Simulation summary

Formula & Symmetry & Theory & Remark & Highest-frequency Γ mode without LO–TO splitting [cm^-1] \\
\hline
Sn$_2$BiSbSe$_5$ & Cm, monoclinic & PBEsol & without LO-TO splitting & 151 \\
ZrAu2Ga & Fm-3m & PET-MAD-S 1.6 (machine-learned potential) & without LO-TO splitting & 139 \\
SrSn$_2$Te$_3$ & Pmc2$_1$, orthorhombic & MACE-MPA-0 (machine-learned potential) & without LO-TO splitting & 135 \\
MoRuNi & P2$_1$/m, monoclinic & PBEsol & without LO-TO splitting & 262 \\